## Sr2NbSnO6 (P4/mmm)
MACE-MPA-0 (machine-learned potential) results
remark: without LO-TO splitting
highest phonon wavenumber at q = 0 (without LO–TO splitting): 607 1/cm

## Ga5AlAs6 (gallium aluminum arsenide) (R3, rhombohedral), ε_biax = +3.6% in the (0001) plane, all other strains zero
DFT-PBE results
average nearest-neighbor distance ⟨dNN⟩: 2.533 Å
minimum distance from Al to its nearest neighbors: 2.523 Å
maximum first-shell Al–neighbour separation r_max: 2.550 Å

## ordered SnCd0.5Zn0.5O2 (Pm, monoclinic)
DFT (LDA) results
remark: doubtful: it includes the strain energy of another functional's geometry
formation energy per atom: -1.23 eV/atom

## ZrO2 (zirconium oxide) (P4_2/nmc, tetragonal), uniaxial strain ∥ [110]: +3%
DFT-PBEsol results
static dielectric constant: 82.7
experiment: unstrained ZrO2 (tetragonal, P42/nmc): static permittivity = 26 (ceramic, 298 K, at 100 kHz)

## NiFe intermetallic (C2/m, monoclinic), uniaxial strain ∥ [010]: -3%
PET-OMat-S (machine-learned potential) results
ΔE vs. the undeformed cell: 8.378 meV per atom
uniaxial normal stress (compression negative): -8.482 GPa

## Nb (Fm-3m, cubic)
DFT-PBEsol results
average vF: 5.117 10⁵ m/s

## ordered AlTe0.25Se0.5S0.25 (P3m1, trigonal)
PBE+D3(BJ) results
computed VBM–CBM gap: 0.57 eV

## cubic AlCs3F6, uniaxial strain ∥ [111]: -1%
DFT-HSE06 results
computed VBM–CBM gap: 8.73 eV

## W3MoGeSi7 (Imm2)
DFT-PBEsol results
near-Fermi-level density of states (DOS, window half-width ≈ 0.4 eV): 0.141 states/eV per atom

## MoNiCuAl intermetallic (Pmmm, orthorhombic), (001) biaxial strain, ε = +1%
DFT-PBEsol results
atomic volume: 12.9 Å³ per atom

## ordered BaHf0.25Zr0.75O3 (Im-3m, cubic)
DFT (LDA) results
atomic volume: 14.3 Å³ per atom

## Mn2Sb2Te5 (P-3m1, trigonal), spin-paired calculation
DFT (LDA) results
remark: doubtful: it includes the strain energy of another functional's geometry
energy referenced to the solution from a ferromagnetic initial guess: 562.6 meV per Mn atom

## TeCl2 (P42/mnm)
r2SCAN+D3(BJ) results
computed VBM–CBM gap: 1.11 eV

## eta-Cu2In (P63/mmc)
DFT-PBE results
remark: doubtful: it includes the strain energy of another functional's geometry
formation energy per atom: 0.13 eV/atom
experiment: formation enthalpy = -24 kJ/mol, or -0.0829 eV/atom (η)

## Pd2Ga intermetallic (P-62m, hexagonal)
rSCAN results
near-Fermi-level density of states (DOS, window half-width ≈ 0.2 eV): 0.438 states/eV per atom

## GaSe, sheet, +4% biaxial strain in its plane
DFT-PBEsol results
electron affinity (EA): 4.50 eV